Compound & Space group & Case & Method & Remark & Result \\
\hline
P63mc AlN containing 1.3×10²¹ cm⁻³ of Pb_Al substitutional defects (2.78% of Al sites) & - & host at its undoped r2SCAN lattice constants, with an ordered array of neutral impurities & r²SCAN & not checked against measurements & mean linear strain ε$_{lin}$ if the fixed-cell constraint were released 0.656 %; lattice strain Δc/c₀ at zero stress 0.852 %; eigenstrain perpendicular to the c axis 0.558 %; fractional lattice constant change divided by dopant number density 4.91 Å^3; computed shift in band-gap energy when only the dopants' lattice strain is included -0.165 eV \\
the reaction Co(CH2CHCH2)(CO)3* → Co(CH2CHCH)(CO)3* + H* on Si-terminated CoSi2(111) precovered with 2.7 N(CH3)2 per nm² & - & 1.49 nm² cell & r2SCAN+rVV10//rev-vdW-DF2 & the same calculation in rev-vdW-DF2 missed its lab check on clean surfaces' barriers; it binds differently on the clean surface & E$_{TS}$(covered) − E$_{TS}$(clean), both relative to the gas phase 0.35 eV \\
ZnSnO$_{3}$ (amorphous) & - & reaction Sn-O + H2O → Sn-OH + H-O of one molecule with one Sn-O bond, lowest located in a site search for this bond type & r2SCAN+rVV10 & barely checked against measurements; a learned potential made the glass; probably about 0.2 eV too low, to judge by coupled cluster on molecules; the search is unsure in glasses with a metal; the molecule may have easier ways to react; the attacked bond doesn't fully break & transition-state energy relative to the gas-phase molecule and pristine glass 0.23 eV \\
reactant complex of the gas-phase oxidative addition Cu(acac) + SiH2Cl2 → CuH(SiHCl2)(acac) & - & singlet; acac: acetylacetonate & PBE0-D3(BJ)//ωB97X-D3(BJ) & not checked against measurements & 298 K enthalpy referenced to the isolated reactants -71.1 kJ mol⁻¹ \\
amorphous In-Zn-O with In:Zn = 1:3 & - & O atom (neighbours Zn at 2.05 Å (which has 4 O), In at 2.07 Å (5 O), In at 2.15 Å (5 O), In at 2.39 Å (5 O); 3.62 Å from the defect) at an O vacancy holding one H (charge -1; as H on metal; the missing O was bonded to 2 In and 2 Zn; nearest metals Zn at 1.9 Å, In at 1.9 Å, Zn at 2.1 Å, In at 2.4 Å and Zn at 2.7 Å) & LAK ΔSCF on r2SCAN geometries & not checked against measurements; a learned potential made the glass; it may ionize in a larger cell; metals trap two of the electrons, and in HSE06 such forms are almost never as stable as charge +1; without the cell's charged background, about 0.2 eV higher per unit of positive charge & ΔE$_{B}$(O 1s) with respect to the pristine-film O average -0.01 eV \\
zirconium silicate & I4$_{1}$/amd & Y–H defect pair (Y$_{Zr}$–H$_{i}$), charge -1, spin 1/2, about C1 symmetry, nucleus: O with 1 Si at 1.61 Å and 2 Zr at 2.20 to 2.22 Å, 2.22 Å from the atom with the most spin & HSE & this charge is never the stable one & p contribution to the site's PAW-sphere spin magnetisation 0.001 electrons \\
4H-SiC & P63mc & F on C's site next to vanadium (V, which isn't a vacancy) on Si's site, 4H polytype, charge +3, spin 1/2, on the quasi-cubic site of C and the quasi-cubic site of Si, about C1 symmetry, nucleus: F with 1 Si at 1.82 Å, part of the defect, 2.82 Å from the atom with the most spin & HSE & - & Voronoi atomic spin population ρ 0.002 electrons \\
saddle point for the gas-phase Ta(CH$_{3}$)$_{3}$Cl$_{2}$ + HI → Ta(CH$_{3}$)$_{3}$ClI + HCl protonolysis reaction & - & singlet PES & ωB97X-D3(BJ) & - & r_Ta–Cl (breaking bond) 2.56 Å; Mayer bond index of the breaking Ta···Cl bond 0.65; r_H–I (breaking bond) 1.80 Å; Mayer bond index of the breaking H···I bond 0.58; bond-forming Ta···I distance 2.99 Å; Mayer bond order between the bond-forming Ta and I atoms 0.52 \\
rutile (titanium dioxide) & - & Pt atom occupying a Ti lattice site, charge -1, spin 1/2, about D2h symmetry, nucleus: Ti with 6 O at 1.91 to 2.01 Å, 2.95 Å from the atom with the most spin, mean of 2 alike & PBEsol on HSE06 geometries & hardly checked against measurements for such a metal; much of the isotropic part may be the PAW potential's error; the orbital term is left out, and may be large & isotropic HFCC of titanium-47 0.83 MHz \\
the aqueous cleavage of the Si-P bond of SiF3-PH2 (a cluster model of phosphorus-doped silicon) by OH⁻ & - & 3 further explicit waters, etchant at 1 mol/L, associative path & ωB97M-V/C-PCM//B3LYP-D4 & this method missed its lab check; in ωB97M-V/SMD it lies below a neighboring minimum, so is no barrier from that side & ΔG(TS3, H transfer) vs. separated reactants at 25 °C -47.3 kJ mol⁻¹ \\
Si(110) with one F bonded to every outermost Si atom & - & etch step F(g) → F (on its neighbour Si), with the surface's Si-Si parted (the first reaction of F• near the Si-Si chain bond of (*Si)(*SiF)2SiF), 1.25 nm² supercell & RPBE//r2SCAN+rVV10 & not checked against measurements & energy of the product relative to the separated reactants -3.20 eV \\
the reaction Mo(C6H6)2(g) + 24 H2O(g) → Mo(s) + 12 CO2(g) + 30 H2(g) & - & - & RPBE//rev-vdW-DF2 & this method missed its lab check, putting depositions too far uphill & electronic energy change of the reaction, ΔE 8.40 eV; ΔG at 200 °C with each gas at 1 bar -5.43 eV; ΔG at 300 °C with each gas at 1 bar -7.23 eV; ΔG at 400 °C with each gas at 1 bar -9.12 eV \\